{"formula": "a Si dangling bond (backed by two C and one N) near the interface of nitrided SiO2 on 4H-SiC(11-20)", "case": "0.6 Å into the 4H-SiC from interface 1, total charge 0, reaction: Si-F + H2O → Si-OH + HF", "xc": "HSE06", "remark": "one path at one site in one model; an end point may not be fully relaxed; more than one step, with one saddle converged; the path dips below its start; the reactants have a lower arrangement; not checked against measurements", "forward barrier [eV]": 1.16}
{"formula": "structural model 2 of the Si(001)/SiO₂ interface", "case": "Si dangling bond (backed by three Si, a model of the Pb1 centre) near the interface, 1.1 Å into the Si from interface 2, total charge -1, reaction: Si-H + H in a bond of the channel → bare Si + H2", "xc": "HISS", "remark": "one path at one site in one model; the bonds that change differ from those named; the same calculation in HSE06 missed its lab check", "forward barrier [eV]": 0.83, "reverse barrier [eV]": 0.82, "reaction energy (final less initial state) [eV]": 0.00}
{"formula": "silicon dangling bond with back bonds to two oxygen atoms and one silicon atom near the interface of SiO₂ with Si₀.₇₅Ge₀.₂₅(110) strained to match the silicon lattice", "case": "1.4 Å into the amorphous SiO2 from interface 1, total charge 0, reaction: Si-H → H in one of that atom's back bonds", "xc": "HISS", "remark": "one path at one site in one model; the bonds that change differ from those named; a lower spin state wasn't relaxed; the same calculation in HSE06 missed its lab check", "forward barrier [eV]": 2.91, "reverse barrier [eV]": 1.00}
{"formula": "dangling bond on a silicon atom with two Si and one O nearest neighbors, in the vicinity of the interface of the Si(001)/SiO₂/HfO₂ stack", "case": "0.5 Å into the Si from interface 4, the lower (001) face of Si against SiO2, total charge 0, reaction: among the atoms of Si-H + HF, a step that breaks Si-H, O-H and Hf-F and forms Si-F, Hf-H and H-H", "xc": "r²SCAN+rVV10", "remark": "one path at one site in one model; a more direct path may be much lower; the start differs between HSE06 and r2SCAN; not checked against measurements", "forward barrier [eV]": 1.66}
{"formula": "regular O atom near the a-SiO₂/a-InGaZnO₄ interface", "case": "3.0 Å into the amorphous SiO2 from interface 2, total charge +1, reaction: O-H → H on another O, sought towards the channel's middle", "xc": "HSE06", "remark": "one path at one site in one model; not checked against measurements", "forward barrier [eV]": 0.12, "reverse barrier [eV]": 0.33, "reaction energy (final less initial state) [eV]": -0.21}
{"formula": "oxygen vacancy (V_O) close to the interface between amorphous HfO₂ and amorphous SiO₂ (model 2)", "case": "1.2 Å into the amorphous SiO2 from interface 1, total charge 0, reaction: Si-Si + a free H atom → Si• + H-Si, or a bridge of H", "xc": "r²SCAN+rVV10", "remark": "one path at one site in one model; not checked against measurements", "forward barrier [eV]": 0.05, "reverse barrier [eV]": 0.71, "reaction energy (final less initial state) [eV]": -0.66}
{"formula": "O-vacancy defect near the interface of an amorphous Al₂O₃ film on amorphous InGa₃Zn₂O₈", "case": "5.1 Å into the amorphous Al2O3 from interface 2, total charge 0, reaction: the O vacancy + H2 → 2 H on its cations", "xc": "r²SCAN+rVV10", "remark": "one path at one site in one model; the reactants have a lower arrangement; not checked against measurements", "forward barrier [eV]": 0.81, "reaction energy (final less initial state) [eV]": -0.87}